formula, symmetry, method, Hill-averaged shear modulus G_H [GPa], E_VRH [GPa], C11 [GPa], C12 [GPa], C13 [GPa], C33 [GPa]
Ba2MnTeO6, "P4/mmm, #123", MACE-MPA-0 (machine-learned potential), 61.04, 151.6, 218.1, 68.32, 60.11, 113.9